| Crystal | System | Method | Remark | Result |
|---|---|---|---|---|
| amorphous HfO2 with 6.7 OH per nm² | reaction Hf(NEtMe)4 → HfC12H32N4(H)* (in which the surface's O-H bond parts, with what it took from the surface in brackets; Hf(NEtMe)4 = tetrakis(ethylmethylamido)hafnium), 1.19 nm² cell | ωB97M-V//r²SCAN+rVV10 | not checked against measurements; one patch of a glass that a learned potential made | reaction energy (from the separated reactants to the adsorbed products) -3.07 eV |
| bare TiN(100) | reaction Ru(tmm)(CO)3 → Ru(tmm)(CO)2* + CO* (Ru(tmm)(CO)3 = tricarbonyl(trimethylenemethane)ruthenium) at a full inhibitor layer of CF3C2H4SH (bound by CF3C2H4SH → C3H4SF3* + ½ H2; 5.6 per nm²), less one molecule per cell,, 1.78 nm² cell | r²SCAN+rVV10 | not checked against measurements; a structure isn't fully relaxed; from a constrained structure, not a true saddle | transition-state energy (relative to the separated reactants) 2.36 eV; shift of the transition-state energy by the inhibitor (inhibited less uninhibited surface, each at its best site) 3.13 eV |
| clean Ru(0001) | bis(ethylcyclopentadienyl)ruthenium adsorbed on a full inhibitor layer of butyl(dimethylamino)dimethylsilane (bound by SiMe2(nBu)(NMe2) → SiC8H20N* + ½ H2; 1.9 per nm²), supercell area of 1.57 nm² | rev-vdW-DF2//r²SCAN+rVV10 | not checked against measurements | molecular adsorption energy (negative if bound) -0.66 eV |
| clean W(110) | H2 adsorbed on a full inhibitor layer of 1-hexyne (bound by BuCCH → C6H9* + ½ H2; 5.4 per nm²), supercell area of 1.48 nm² | RPBE//r²SCAN+rVV10 | r2SCAN+rVV10 missed its lab check on layers' densities and losses | molecular adsorption energy (negative if bound) 0.31 eV |
| amorphous SiO2 with 4.1×10¹⁴ OH/cm² | reaction CoCp(CO)2 → Co(C5H5)(CO)* + CO (CoCp(CO)2 = dicarbonyl(cyclopentadienyl)cobalt) at a full inhibitor layer of bis(dimethylamino)dimethylsilane (bound by SiMe2(NMe2)2 + H* → SiC4H12N* + C2H7N; 2.1 per nm²), supercell area of 1.45 nm² | rev-vdW-DF2//r²SCAN+rVV10 | not checked against measurements; one patch of a glass that a learned potential made; the slab has a lower form | reaction energy (from the separated reactants to the adsorbed products) 1.66 eV; reaction energy (from the separated reactants to the separated products) 1.80 eV |
| bare Cu(111) | reaction RuO4 → RuO4* (between the inhibitors) at a full inhibitor layer of thiophene (bound by thiophene → C4H3S* + ½ H2; 4.7 per nm²), 1.48 nm² cell | rev-vdW-DF2//r²SCAN+rVV10 | not checked against measurements; the inhibitors move aside, over an unknown barrier | reaction energy (from the separated reactants to the adsorbed products) -1.40 eV |